First-principles data

With Meep, on r2SCAN, we obtain for SrAgBi (P63/mmc) a wire-grid polarizer extinction ratio at 248 nm of 21.7 dB and a TM transmittance of the wire-grid polarizer at 248 nm of 44 %.

With Meep, on r2SCAN with the gap of HSE06, we obtain for ordered Mg₀.₂₅Cd₀.₅Zn₀.₂₅Te (I-4, No. 82) (gap: HSE06, wavelength: 248, period: 100, width: 30, height: 250) (remark: a lower bound) a wire-grid polarizer extinction ratio at 248 nm of 62.9 dB.